DFT results

With r²SCAN, we obtain for B19 WIr a modulus of elasticity in shear of 195 GPa and a Young's modulus of elasticity of 496 GPa. With r2SCAN+U+rVV10, we obtain for hexagonal Cu3FeGa2Rh2O9 in No. 187 a modulus of elasticity in shear of 51 GPa and a Young's modulus of elasticity of 141 GPa. With r2SCAN+U, we obtain for trigonal Mg2VO3 in No. 164 a modulus of elasticity in shear of 125 GPa and a Young's modulus of elasticity of 303 GPa. Calculations on monoclinic Ni2GeSi in No. 11 with r²SCAN yield a modulus of elasticity in shear of 80 GPa and a Young's modulus of elasticity of 206 GPa.